DFT results

With rev-vdW-DF2, we obtain for the magnesium tin oxide MgSn3O4 [P4mm] (at 1.5 GPa) a m_e* of 0.42 m_e.

With GW (G0W0 from PBE), we obtain for tetragonal PbTiO3 [P4mm] a calculated E_gap of 3.23 eV.

Calculations on the scandium niobium hydride ScNbH2 [Pmmm] with PBEsol yield a mean atomic volume of 11.3 A^3/atom.

With PBE, we obtain for Li2TaSbO6 [P4/m] (remark: without LO-TO splitting) a highest phonon wavenumber at q = 0 (without LO–TO splitting) of 838 1/cm.

With MACE-MPA-0 (machine-learned potential), we obtain for the indium gallium aluminum oxide InGa2AlO6 [R3] a mean atomic volume of 10.3 A^3/atom.

Calculations on ordered InP0.5As0.5 [P-4m2] with GFN1-xTB (tight binding) yield a second-order elastic constant C44 of 23.73 GPa, a ν_VRH of 0.358, an empirically predicted hardness H_V of 2.851 GPa, an aggregate compressional wave velocity V_P of 4.089 km/s, a polycrystalline transverse sound velocity of 1.921 km/s and a Debye temperature derived from elastic moduli of 214.0 K.

With r²SCAN, we obtain for a sheet of VCrCl6 (+1% uniaxial strain in its plane, at right angles to a shortest lattice vector, other dimensions held) (remark: doubtful: a control may not isolate what it is meant to, or may not be quite as described) an E_vac − E_CBM of 5.75 eV.

With LDA, we obtain for ordered InSe0.75S0.25 [Pm] a ΔE_f of -0.50 eV per atom.

With TPSS, we obtain for Pt2CuAl intermetallic [P4/mmm] (+3% uniaxial strain along [110]) a near-Fermi-level density of states (DOS, window half-width ≈ 0.2 eV) of 0.173 states/eV per atom and a Fermi-surface average of v_F of 6.523 10⁵ m/s.

Calculations on 2H-WSe2 [P63/mmc] (+2% biaxial strain in the (0001) plane) with r²SCAN0 yield a calculated E_gap of 2.08 eV. In the lab, unstrained WSe2 (P63/mmc) shows a band gap of 1.16 eV (single crystal, indirect, photocurrent spectroscopy).

With LDA, we obtain for wurtzite GaN [P63mc] (at 10 GPa) a lowest optical phonon frequency at Γ (imaginary shown as negative) of 131.9 1/cm.

Calculations on IrAgCuAl9 intermetallic [P4mm] (+2.25% biaxial strain in the (001) plane) with PBE yield a near-Fermi-level density of states (DOS, window half-width ≈ 0.4 eV) of 0.353 states/eV per atom and a mean in-plane stress (negative in compression) of 3.562 GPa.

With PBEsol, we obtain for the niobium phosphide NbP [I4_1md] (-3% uniaxial strain along [110]) an a of 3.268 Å, a cell length c of 11.47 Å, a density of 6.717 g/cm³, an average nearest-neighbor distance ⟨d_NN⟩ of 2.473 Å, a minimum first-shell distance around P of 2.473 Å and a distance from P to its farthest first-shell neighbor of 2.536 Å. Experiment gives unstrained NbP (tetragonal, I41md) a density of 6.5 g/cm³ (298 K). Experiment gives unstrained NbP (β, NbAs type, I41md) a = 3.334, c = 11.378 Å.

Calculations on the indium gallium aluminum antimonide InGaAl2Sb4 [Pmm2] (at 3 GPa) with HSE06@PBE yield a calculated E_gap of 1.20 eV.

Calculations on NbWCSi [P4/mmm] with MACE-MPA-0 (machine-learned potential) yield a second-order elastic constant C44 of 36.64 GPa, a ν_VRH of 0.306, an aggregate compressional wave velocity V_P of 5.434 km/s, a polycrystalline transverse sound velocity of 2.874 km/s and a Debye temperature derived from elastic moduli of 402.4 K.

With PBEsol, we obtain for the strontium cadmium arsenide SrCd2As2 [P-3m1] (+2% uniaxial strain along [1-100]) a strain-induced change in total energy of 2.534 meV per atom and a uniaxial stress (tension positive) of 1.740 GPa.

Calculations on an atomically thin sheet of Hf2SSe2Te (-0.8% biaxial strain in its plane) with PBE (remark: doubtful) yield a near-Fermi-level density of states (DOS, window half-width ≈ 0.2 eV) of 0.125 states/eV per atom.

With r²SCAN+D3(BJ), we obtain for AlB4N3As2 [Cm] a mean atomic volume of 13.3 A^3/atom.

Calculations on Ga5Al3N8 [P3m1] with PBEsol yield a calculated lowest direct band-gap energy E_dir of 2.429 eV.

With PBE, we obtain for the barium titanium lead oxide Ba2TiPbO6 [Amm2] (remark: doubtful: it includes the strain energy of another functional's geometry) a ΔE_f of -2.35 eV per atom.

With r²SCAN+D3(BJ), we obtain for ordered MoSe1.5Te0.5 [Imm2] (+3% biaxial strain in the (010) plane) a m_e* of 0.62 m_e.

With PBE, we obtain for ordered Mg0.25Zn0.75O [P3m1] (-3% uniaxial strain along [0001]) an a of 3.324 Å, a cell length c of 10.20 Å, a density of 4.837 g/cm³, an average nearest-neighbor distance ⟨d_NN⟩ of 1.994 Å, a minimum first-shell distance around O of 1.984 Å and a distance from O to its farthest first-shell neighbor of 2.014 Å.

With PBEsol, we obtain for HgB2TiO6 [R-3] (-0.75% biaxial strain in the (0001) plane) a strain-induced change in total energy of 1.136 meV per atom and a mean in-plane stress (negative in compression) of -2.128 GPa.

With PBEsol, we obtain for the scandium indium aluminum oxide ScIn2AlO6 [P-6m2] (on the lattice of ScGa2AlO6) a calculated E_gap of 3.00 eV.